Calculated properties

r2SCAN gives a neutral O vacancy (next to 1 Nb and 1 Sc) in Ba4ScNb3O12 (Im-3m) (40-atom cell) a DOS within ~0.4 eV of E_F of 0.298 states/eV per atom.
r2SCAN gives Cu9SbAs2S12 (I-42m, tetragonal) a DOS within ~0.4 eV of E_F of 0.205 states/eV per atom.
LDA gives AgCu4 (P4/nmm, tetragonal) a DOS within ~0.4 eV of E_F of 0.297 states/eV per atom.
r2SCAN+SOC gives Bi substituting for Hf in ScHfN2 (P4/mmm) (1 in 8) a DOS within ~0.4 eV of E_F of 0.210 states/eV per atom.
r2SCAN predicts that the neutral phosphorus self-interstitial in NiHfP2 (P4/nmm, tetragonal) (32-site supercell) (remark: doubtful: the average over energy may be far from the value at the Fermi level itself, and can even change the other way) has a DOS within ~0.4 eV of E_F of 0.373 states/eV per atom.
LDA gives a neutral tin antisite on the nickel site (site 1 of 3) in Sr2Ni4SnSb3 (P-4m2, tetragonal) (30-site supercell) a DOS within ~0.4 eV of E_F of 0.523 states/eV per atom.
BEEF-vdW gives 4H-NbSe2 (P-6m2, hexagonal) a DOS within ~0.4 eV of E_F of 0.742 states/eV per atom.
PBEsol gives a neutral Fe-on-Pt antisite in Fe3Co4Pt (I4/mmm) (32-atom cell) a DOS within ~0.4 eV of E_F of 0.815 states/eV per atom, a spin polarization near the Fermi level of -51.82 %, a total spin magnetic moment of the cell of 63.79 μ_B and a maximum atom-resolved spin moment of 2.847 μ_B.
rev-vdW-DF2 predicts that iron-site zirconium in FeB (Cmcm, orthorhombic) (1 out of 12) has a DOS within ~0.4 eV of E_F of 0.749 states/eV per atom, a spin polarization near the Fermi level of -39.73 %, a total spin magnetic moment of the cell of 10.26 μ_B and a maximum atom-resolved spin moment of 1.205 μ_B.
PBEsol predicts that titanium-site molybdenum in C49 TiSi2 (x_Mo = 25%) has a DOS within ~0.4 eV of E_F of 0.413 states/eV per atom.
r2SCAN+SOC gives titanium-site zirconium (site 3 of 3) in HfTi3Al2C2 (P3m1, trigonal) (1 out of 12) a DOS within ~0.4 eV of E_F of 0.352 states/eV per atom.
r2SCAN+D3(BJ)-ATM+SOC gives B2 RuSi a DOS within ~0.4 eV of E_F of 0.137 states/eV per atom.
r2SCAN gives gold-site silver (site 4 of 4) in CaAu4Al8Si (P4mm, tetragonal) (1 out of 8) (remark: doubtful) a DOS within ~0.4 eV of E_F of 0.254 states/eV per atom.
MS-PBEl gives Mn7CrCo4Ge4 (P-43m) (remark: doubtful) a DOS within ~0.4 eV of E_F of 0.367 states/eV per atom, a spin polarization near the Fermi level of 90.48 % and a maximum atom-resolved spin moment of 2.990 μ_B.
r2SCAN predicts that V4SO7 (Imm2, orthorhombic) (close dopant pair) has a DOS within ~0.4 eV of E_F of 0.357 states/eV per atom, a spin polarization near the Fermi level of 86.59 %, a total spin magnetic moment of the cell of 6.003 μ_B, a maximum atom-resolved spin moment of 1.642 μ_B and a pair association energy (negative favors association) of 1.224 eV.
MVS predicts that manganese-site cadmium in beta-NiMn (1 out of 16) has a DOS within ~0.4 eV of E_F of 0.481 states/eV per atom, a spin polarization near the Fermi level of -35.19 %, a total spin magnetic moment of the cell of 70.38 μ_B and a maximum atom-resolved spin moment of 3.748 μ_B.
r2SCAN predicts that K substituting for Sr in SrIrIn2 (Cmcm) (1 in 8) has a DOS within ~0.4 eV of E_F of 0.484 states/eV per atom.
BEEF-vdW gives platinum-site lead in Ru3PtPd2Si3 (Pm, monoclinic) (1 out of 4) a DOS within ~0.4 eV of E_F of 0.704 states/eV per atom.
r2SCAN+rVV10 predicts that Ca8Sb5P (I-4, tetragonal) has a DOS within ~0.4 eV of E_F of 0.551 states/eV per atom.
HSEsol gives Pt4Au8GaSn11 (C2, monoclinic) a DOS within ~0.4 eV of E_F of 0.309 states/eV per atom.
HISS gives Hf2TaMoSi2 (Pmc21, orthorhombic) a DOS within ~0.4 eV of E_F of 0.189 states/eV per atom.
SG4 gives Mo3SnS6Se2 (P3m1, trigonal) a DOS within ~0.4 eV of E_F of 0.075 states/eV per atom.
LDA gives Ca2Ni4InSb3 (C222) a DOS within ~0.4 eV of E_F of 0.562 states/eV per atom.
r2SCAN gives TaNb3VN5 (Amm2, orthorhombic) a DOS within ~0.4 eV of E_F of 0.146 states/eV per atom.
HSE06 predicts that Ta2MoPd (P4/mmm, tetragonal) has a DOS within ~0.4 eV of E_F of 0.646 states/eV per atom.
PBEsol gives Ag5Zn2Ga4 (C2/m, monoclinic) a DOS within ~0.4 eV of E_F of 0.281 states/eV per atom.
HSE06 gives palladium-site manganese (site 2 of 3) in Pd3Bi2S2 (C2/m, monoclinic) (1 out of 12) a DOS within ~0.4 eV of E_F of 0.260 states/eV per atom, a spin polarization near the Fermi level of -5.56 %, a total spin magnetic moment of the cell of 3.718 μ_B and a maximum atom-resolved spin moment of 3.921 μ_B.
HISS gives a neutral silicon-site vacancy (8-fold site) in Nb5Si4 (P63/mcm, hexagonal) (36-site supercell) a DOS within ~0.4 eV of E_F of 0.349 states/eV per atom.
r2SCAN+SOC gives niobium-site hafnium (8-fold site) in Nb5W4 (I4/mmm, tetragonal) (1 out of 15) a DOS within ~0.4 eV of E_F of 0.821 states/eV per atom.
LDA gives Mn2PAs (Pmn21) a DOS within ~0.4 eV of E_F of 0.597 states/eV per atom, a spin polarization near the Fermi level of -36.36 % and a maximum atom-resolved spin moment of 1.735 μ_B.
PBEsol predicts that a neutral Se-on-Te antisite in CuMnSeTe (Cm) (32-atom cell) has a DOS within ~0.4 eV of E_F of 0.525 states/eV per atom, a spin polarization near the Fermi level of -0.94 %, a total spin magnetic moment of the cell of 0.444 μ_B and a maximum atom-resolved spin moment of 3.955 μ_B.
HSE06 gives TaNbIn (I4mm, tetragonal) a DOS within ~0.4 eV of E_F of 0.579 states/eV per atom.